DFT results

TaN(001)/a-HfO2/TaN(001) MIM structure with 4.8 added oxygen atoms per nm², Ta atom (bonded to 2 O at 1.97 to 2.10 Å and 4 N at 2.00 to 2.16 Å; bonded to the added N; 0.6 Å outside the electrode's outer plane) at interstitial N (1.6 Å into the amorphous HfO2 from the electrode's outer plane) in a stack by DFT-r2SCAN (remark: one small model of the interface; the stack has a lower, rebuilt form; includes a wider rearrangement of the stack) => tantalum net charge from Bader partitioning of the ground-state density 2.61 e
bare (110)-oriented tantalum surface, surface Ta atom (bonded to 10 Ta, and to F of the adsorbate; 0.1 Å above the adsorbate-free surface's top heavy atom; one of 6 alike) beside reacted WF6 (split into F4W (on Ta) and 2 × F (on Ta)), coverage 0.81 × 10¹⁴ cm⁻² by r²SCAN on r²SCAN+rVV10 geometries (remark: other products may be lower) => atoms-in-molecules (AIM) charge on Ta in the ground state 0.08 e, final-state Bader charge of Ta, including the core-hole charge -0.57 e, range of initial-state Ta 4f7/2 core-level shifts among like atoms (max − min) 0.54 eV
Ta adatom on free-standing O-doped 1H-MoTe2 monolayer (one upper-face Te replaced by O), adsorption site on approach from below by r²SCAN+rVV10 => Bader charge of Ta 0.64 e, Ta magnetic moment (Hirshfeld) 2.73 μB, total magnetization 5 μB, distance of closest approach between Ta and Te atoms 2.66 Å, distance of closest approach between Ta and Mo atoms 3.33 Å
single Ta impurity atom in fluorosilicate glass (FSG) (SiOF) with 7% F, for q = +3, averaged over cells with only the lowest-energy site of each counted by DFT-r2SCAN (remark: the glass is a bond-switching model) => Bader charge of Ta 2.76 e, total magnetization 0.7 μB
ruthenium metal (Ru) (space group P6_3/mmc), (0001) cleavage through a layer of substitutional Ta on Ru sites, Ta coverage 3.95 atoms nm⁻² or 1 per 4 primitive 1×1 cells, no net cell charge, cleavage through a 2.13 Å interlayer gap, Ta on the relaxed free surface after separation by DFT-r2SCAN => Bader charge on Ta 1.23 e, shortest tantalum-ruthenium distance 2.66 Å, height of tantalum relative to the outermost substrate atom 0.06 Å
amorphous HfO2 with a surface OH density of 6.7 nm⁻², Ta atom (in C8H24N4Ta; bonded to 4 N, and to 2 O of the surface) of the adsorbed product of the step O-H* + Ta(NMe2)5 → O-Ta(NMe2)4* + HNMe2, coverage 0.84 × 10¹⁴ cm⁻² by r²SCAN on r²SCAN+rVV10 geometries (remark: one small patch, and a learned potential made the glass; the product may have lower forms) => atoms-in-molecules (AIM) charge on Ta in the ground state 2.69 e, final-state Bader charge of Ta, including the core-hole charge 2.42 e, change in adsorbate Bader electron population from the ground state to the core-hole state (overestimates electron transfer) 0.30
clean cubic TaN(100) in a distorted geometry, surface Ta atom (bonded to 5 N, and to Cl of the adsorbate; 0.7 Å below the adsorbate-free surface's top heavy atom; one of 2 alike) beside intact adsorbed TiCl4, coverage 0.65 × 10¹⁴ cm⁻² by r²SCAN on r²SCAN+rVV10 geometries (remark: the thin slab distorts; the surface is metastable, as it has a lower form) => atoms-in-molecules (AIM) charge on Ta in the ground state 1.95 e, final-state Bader charge of Ta, including the core-hole charge 1.46 e
CoSi2 (space group Fm-3m), cleavage through a sheet of Ta on Co sites in the (111) plane, fluorite-type structure, 2.05 Ta per nm² or 1 per 4 primitive cells of the plane, neutral cell, cut between atomic planes 1.53 Å apart, with Si outermost on both sides, with Ta on the relaxed surface after cleaving by DFT-r2SCAN => Bader charge on Ta 0.96 e, shortest tantalum-silicon distance 2.555 Å, height of tantalum relative to the outermost substrate atom -0.44 Å